DFT results

1. V_O defect in amorphous In-Ga oxide, In/Ga = 1/2, 180-atom sample no. 4: HSE06 (relaxed in HSE06) (remark: a learned potential made the glass; not checked against measurements; the RPA puts such levels lower in energy; corrected for the glass's own relaxation) EC − ε(+2/0) with each charge state at its lowest-energy site -0.14 eV
2. Cl_O in a-InGaZnO4, at an O site originally bonded to Ga at 1.86 Å, Zn at 1.97 Å, In at 2.21 Å: HSE06 (remark: a learned potential made the glass; not checked against measurements; one site in one model; in a larger cell the conduction band may take its electrons; includes a lasting rearrangement of the glass) (+/-) charge transition level below the CBM -0.68 eV
3. substitutional F at the O site in a-InGaZnO with In:Ga:Zn = 10:1:1, at an O site originally bonded to In at 2.08 Å, Zn at 2.09 Å, In at 2.11 Å, In at 2.52 Å: DD-PBE0 (remark: a learned potential made the glass; not checked against measurements; one site in one model; may include the glass's own relaxation; the ion has left its site, so it's more like an interstitial near a neutral vacancy) (+/-) charge transition level below the CBM -0.74 eV
4. N_O defect in a-In-Zn-O (In/Zn = 2/1), at an O site originally bonded to In at 2.07 Å, In at 2.15 Å, In at 2.23 Å, In at 2.52 Å: HISS (remark: a learned potential made the glass; not checked against measurements, and a related check on crystals missed; a single hole may be bound too weakly; one site in one model) (+/0) charge transition level below the CBM 0.48 eV, (0/-) charge transition level below the CBM 0.75 eV, (+/0) charge transition level above the VBM 2.38 eV, (0/-) charge transition level above the VBM 2.12 eV